First-principles data

We ran HSE06 hybrid DFT on Sc<sub>2</sub>Se<sub>3</sub> in Immm and found that its computed band gap is 1.32 eV. Experimentally, Sc2Se3 (Fddd) has a band gap of 2.13 eV.